First-principles data

compound & space group & case & method & remark & result \\
\hline
Co4Pt & I4/m & (121) surface & r2SCAN & on (121), O next to Co, H to Co and Pt & r2SCAN H$_{2}$O* dissociation barrier 0.76 eV; kinetic barrier to dissociative adsorption of H$_{2}$O gas with the r2SCAN meta-GGA 0.30 eV; adsorption energy ΔE$_{ads}$ of H$_{2}$O dissociated into neighboring fragments, calculated with r2SCAN -0.94 eV; r2SCAN transition-state energy for H$_{2}$O dissociation 0.3 eV \\
L12 Zr$_{3}$Al & - & (100) face & r2SCAN & on the Zr side of (100), next to Zr & r2SCAN H$_{2}$O* dissociation barrier 0.16 eV; adsorption energy ΔE$_{ads}$ of H$_{2}$O dissociated into neighboring fragments, calculated with r2SCAN -3.49 eV; r2SCAN transition-state energy for H$_{2}$O dissociation -0.705 eV \\
Sn$_{4}$As$_{3}$ & R$\bar{3}$m & (0001) face & r2SCAN & on (0001), nearest to As and Sn & r2SCAN H$_{2}$O* dissociation barrier 1.17 eV; kinetic barrier to dissociative adsorption of H$_{2}$O gas with the r2SCAN meta-GGA 1.05 eV; adsorption energy ΔE$_{ads}$ of H$_{2}$O dissociated into neighboring fragments, calculated with r2SCAN 0.91 eV; r2SCAN transition-state energy for H$_{2}$O dissociation 1.048 eV \\
Hf$_{2}$ZrC$_{3}$ & P$\bar{3}$m1 & (10$\bar{1}$2) face & r2SCAN & on (10−12), O next to Hf, H to C and Hf & r2SCAN H$_{2}$O* dissociation barrier 0.29 eV; r2SCAN transition-state energy for H$_{2}$O dissociation -0.416 eV \\
Li$_{7}$Pb$_{2}$ & P$\bar{3}$m1 & (0001) face & r2SCAN & on (0001), O next to Li, H to Li and Pb & r2SCAN H$_{2}$O* dissociation barrier 0.53 eV; adsorption energy ΔE$_{ads}$ of H$_{2}$O dissociated into neighboring fragments, calculated with r2SCAN -1.40 eV; r2SCAN transition-state energy for H$_{2}$O dissociation -0.154 eV \\
η-Nb$_{3}$Ni$_{2}$Si & - & (111) face & r2SCAN & on the NbNi side of (111), O next to Nb, H to Nb and Ni & r2SCAN H$_{2}$O* dissociation barrier 0.21 eV; r2SCAN transition-state energy for H$_{2}$O dissociation -0.869 eV; adsorption energy ΔE$_{ads}$ of H$_{2}$O dissociated into neighboring fragments, calculated with r2SCAN -2.52 eV \\
HfZr$_{2}$N & Cmc2$_{1}$ & (010) face & r2SCAN & on (010), O next to Zr, H to Hf and Zr & r2SCAN H$_{2}$O* dissociation barrier 0.13 eV; r2SCAN transition-state energy for H$_{2}$O dissociation -0.981 eV \\
Fe2Co3 & I4/mmm & (105) surface & r2SCAN & on (105), nearest to Co & r2SCAN H$_{2}$O* dissociation barrier 0.66 eV; kinetic barrier to dissociative adsorption of H$_{2}$O gas with the r2SCAN meta-GGA 0.14 eV; r2SCAN transition-state energy for H$_{2}$O dissociation 0.143 eV \\
HfTiAl & P63/mmc & (11-20) surface & r2SCAN & on (11−20), next to Hf and Ti & r2SCAN H$_{2}$O* dissociation barrier 0.30 eV; r2SCAN transition-state energy for H$_{2}$O dissociation -0.59 eV \\
Hf$_{4}$C$_{3}$ & R$\bar{3}$m & (0001) face & r2SCAN & on (0001), next to Hf & r2SCAN H$_{2}$O* dissociation barrier 0.17 eV; adsorption energy ΔE$_{ads}$ of H$_{2}$O dissociated into neighboring fragments, calculated with r2SCAN -4.66 eV; r2SCAN transition-state energy for H$_{2}$O dissociation -0.665 eV \\
Hf$_{2}$TiN$_{2}$ & C2/m & (010) face & r2SCAN & on (010), next to Hf & r2SCAN H$_{2}$O* dissociation barrier 0.22 eV; r2SCAN transition-state energy for H$_{2}$O dissociation -0.655 eV \\
MgZr$_{2}$ & R$\bar{3}$m & (0001) face & r2SCAN & on the Zr side of (0001), next to Zr & r2SCAN H$_{2}$O* dissociation barrier 0.14 eV; adsorption energy ΔE$_{ads}$ of H$_{2}$O dissociated into neighboring fragments, calculated with r2SCAN -3.93 eV; r2SCAN transition-state energy for H$_{2}$O dissociation -0.676 eV \\
MnPt$_{4}$ & I4/m & (121) face & r2SCAN & on (121), O next to Mn, H to Pt & r2SCAN H$_{2}$O* dissociation barrier 0.83 eV; kinetic barrier to dissociative adsorption of H$_{2}$O gas with the r2SCAN meta-GGA 0.14 eV; adsorption energy ΔE$_{ads}$ of H$_{2}$O dissociated into neighboring fragments, calculated with r2SCAN -0.21 eV; r2SCAN transition-state energy for H$_{2}$O dissociation 0.141 eV \\
Mg$_{2}$Ru$_{5}$B$_{4}$ & Pbam & (100) face & r2SCAN & on (100), O next to Mg, H to Mg and Ru & r2SCAN H$_{2}$O* dissociation barrier 0.41 eV; r2SCAN transition-state energy for H$_{2}$O dissociation -0.49 eV \\
Hf$_{3}$N & R$\bar{3}$c & (11$\bar{2}$3) face & r2SCAN & on (11−23), nearest to Hf & r2SCAN H$_{2}$O* dissociation barrier 0.06 eV \\
Ni2Si3 & P63/mmc & (10-13) surface & r2SCAN & on (10−13), next to Si & r2SCAN H$_{2}$O* dissociation barrier 0.38 eV; r2SCAN transition-state energy for H$_{2}$O dissociation -0.322 eV \\